{"formula": "bare monoclinic ZrO2(001)", "case": "surface O atom (bonded to 3 Zr; 1.7 Å below the surface's top heavy atom; one of 4 alike)", "xc": "PBEsol ΔSCF on r2SCAN+rVV10 geometries", "remark": "its lab check passed, but had no case like this; the surface is metastable, as it has a lower form", "E_B(O 1s) (E_vac = 0, calibrated to one experimental line) [eV]": 536.11, "O 1s core-level shift with respect to the substrate line [eV]": 0.29}
{"formula": "monoclinic HfO2", "case": "tantalum interstitial, net spin 0 μB at charge +1 and 1 μB at charge 0", "xc": "HISS", "remark": "a lower electronic state was found; the host also self-traps holes; such values missed their lab check", "vertical transition energy for radiative hole capture, initial charge state 0 [eV]": 4.43}
{"formula": "first transition state in the aqueous cleavage of the Si-Si bond of SiH(OH)-SiH2 in the ring SiH(OH)(SiH2)3 (a cluster model of amorphous silicon) by OH⁻", "case": "3 further explicit waters, etchant at 1 mol/L, associative path; at this point: Si-O forms", "xc": "ωB97M-V/SMD//B3LYP-D4", "Si(central)–Si(leaving) Wiberg index": 0.93, "IAO charge on the central Si atom [e]": 0.75, "partial charge on the leaving silicon from intrinsic atomic orbital analysis [e]": 0.17, "Wiberg bond index of the forming Si–O bond": 0.18}
{"formula": "strained Si0.75Ge0.25(001)-(2×1):H, lattice-matched in plane to Si (−1.0%), with the reaction site excluded from the H coverage", "case": "reaction SiHCl3(g) → SiHCl2* + Cl* (dissociative adsorption) at the two atoms of one dimer (bare Si and bare Si), 2.36 nm² cell", "xc": "transition-state theory on rev-vdW-DF2//r2SCAN+rVV10", "remark": "r2SCAN+rVV10 missed its lab check on barriers; one random arrangement of the alloy", "log10 of the number of barrier crossings per second per free site from the gas at 1 Torr, 400 °C": 1.6, "log10 of the number of barrier crossings per second per free site from the gas at 1 Torr, 600 °C": 1.6, "log10 of the number of barrier crossings per second per free site from the gas at 1 Torr, 800 °C": 1.6, "log10 of the number of barrier crossings per second per free site from the gas at 1 Torr, 1000 °C": 1.6, "log10 k (s⁻¹) for barrier crossing from the adsorbed state, 400 °C": 10.2, "log10 k (s⁻¹) for barrier crossing from the adsorbed state, 600 °C": 10.6}